We ran DFT (LDA) on SrHN (I4mm, tetragonal) and found that its hole effective mass (harmonic mean over directions) is 0.782 mₑ.

When HOF (P212121, orthorhombic) (3 GPa) is calculated with r²SCAN+D3(BJ), the lowest q = 0 optical phonon frequency ν_opt (minus sign if imaginary) is 103.1 cm^-1.

We ran DFT-HSE06 on Ga2O3 (Pbcn) (+2% biaxial strain in the (100) plane, other dimensions held) and found that its computed lowest direct bandgap is 3.979 eV. In experiments on unstrained Ga2O3 (β, C2/m), the smallest direct gap is 4.9 eV (ARPES).

We ran HSEsol on ZnPdPtZr (Imm2, orthorhombic) (remark: without LO-TO splitting) and found that its top zone-centre optical mode is 195 cm^-1.

We ran rMS-RPBEl on Al3B2P3Sb2 (R3m, rhombohedral) (at the lattice parameters of Al3B2P3As2) and found that its density of states N(E) averaged over approximately EF ± 0.2 eV is 0.141 states/eV per atom.

We ran DFT-PBEsol on ZnCdS2 (R3m, rhombohedral) (+4.5% [0001]/[11-20] shear strain) (remark: doubtful) and found that its mean electronic dielectric constant ε∞ is 6.330 and its polarization-averaged long-wavelength refractive index is 2.516.

When NiAs-type SnAu is calculated with DFT-PBEsol, the density of states N(E) averaged over approximately EF ± 0.2 eV is 0.328 states/eV per atom, the average Fermi velocity is 11.51 10⁵ m/s, the polarization-averaged intraband plasma energy is 7.385 eV, the in-plane Drude plasma frequency is 7.612 eV, the c-axis Drude plasma frequency is 6.909 eV and the mean ρ0 × λ over crystal directions is 10.83 10⁻¹⁶ Ω m².

When GeSnO4 (Cc, monoclinic) is calculated with DFT-r2SCAN, the ΔEf is -1.57 eV/atom.